{"formula": "a 3-layer stack of WSe2 in AbA CaC AcA stacking", "case": "sites lettered from the bottom, anions in capitals", "xc": "optB86b-vdW", "remark": "not checked against measurements; sensitive to the choice of valence shells", "interlayer binding energy per unit area per interface [meV/Å²]": 25.04}